Computed values

ordered Si₀.₅Sn₀.₅ in No. 186 by CHGNet 0.3.0 (machine-learned potential) → mean atomic volume 27.7 Å^3/atom
CsBa₂PCl₂ in No. 187 by PET-OMat-S (machine-learned potential) → K0 23 GPa